DFT results

Crystal, Space group, Method, Elastic modulus C11 [GPa], Elastic modulus C12 [GPa], Elastic modulus C44 [GPa]
Fe3In, "Fm-3m, cubic", SevenNet-l3i5 (machine-learned potential), 148.3, 150.4, 30.44